Computed values

DD-RSH-CAM with spin-orbit coupling predicts that Lu3AlO6 in R-3 has a theoretical band gap of 7.61 eV.

HSE06 gives Ca2MnN3 in Cmce a theoretical band gap of 1.76 eV.

B3LYP gives Mg7Hg8CdO16 in C2/m, #12 a theoretical band gap of 3.51 eV.

r²SCAN gives Li2Sn2Se3 in C2/m, #12 a theoretical band gap of 0.39 eV.